Simulation summary

Within TPSSh, a manganese-for-iron substitution in CuFeCl3Br (space group P1) (1 out of 4) is found to have a calculated widest DOS gap near the Fermi level E_F of 0.748 eV, a net magnetic moment of the simulation cell (spin only) of 1 μ_B and a highest spin moment of any atom of 4.223 μ_B.
Within DFT (r2SCAN), Ta substituting for Al in NiAs-type AlAs (space group P63/mmc) (1 in 18) is found to have an a-axis length of 3.757 Å, a lattice parameter c of 5.949 Å, an average distance from the dopant site to its 6 nearest neighbors of 2.644 Å and a ΔV_atom/V_atom of 0.572 %.
Fe2HfF8(110) (space group I-42m) (3.5 Å thick film) was studied in SOGGA (remark: doubtful: the run may have ended in a false, metastable or unconverged electronic or spin state), where its E_vac − E_VBM equals 6.28 eV.
A silicon-for-boron substitution in SrInB2O6 (space group R-3) (1 out of 8) was studied in DFT (r2SCAN), where its DOS within ~0.4 eV of E_F equals 0.436 states/eV per atom.
ZrTiSn(001) (space group P4/nmm) (7.7 Å thick film) was studied in r²SCAN+SOC, where its work function Φ equals 3.59 eV.
A neutral selenium antisite on the tellurium site (site 2 of 2) in ordered CdSe0.2Te0.8 (space group I-4m2) (30-atom cell, chemical potentials of the pure elements) was studied in PET-MAD-S 1.6 (machine-learned potential), where its defect formation enthalpy ΔH_f equals -0.31 eV.
ordered SiSe0.75S0.25 (space group P1) was studied in hybrid DFT (HSE06), where its calculated electronic band gap equals 1.00 eV.
Within hybrid DFT (HSE06), Cu2CoBr4(101) (space group I-42m) (9.9 Å thick film) is found to have an avg. NN distance r_NN of 2.402 Å, a slab thickness between the outermost nuclei of 8.998 Å and a min. internuclear distance of 2.354 Å.
A lutetium-for-scandium substitution (8-fold site) in Sc5Ge3 (space group P63/mcm) (1 out of 20) was studied in DFT (r2SCAN), where its a-axis length equals 7.957 Å, its lattice parameter c equals 5.936 Å, its average distance from the dopant site to its 8 nearest neighbors equals 2.922 Å and its ΔV_atom/V_atom equals 0.811 %.
Within SevenNet-l3i5 (machine-learned potential), a neutral copper antisite on the silicon site in SrMgCu2Si2 (space group P-3m1) (24-atom cell, chemical potentials of the pure elements) is found to have a defect formation enthalpy ΔH_f of 0.51 eV.
TaTi3P4 (space group C2) was studied in SOGGA, where its DOS within ~0.4 eV of E_F equals 0.817 states/eV per atom.
NaSr2Pb2B3N6 (space group Fmmm) was studied in HISS, where its effective mass of electrons equals 0.44 mₑ.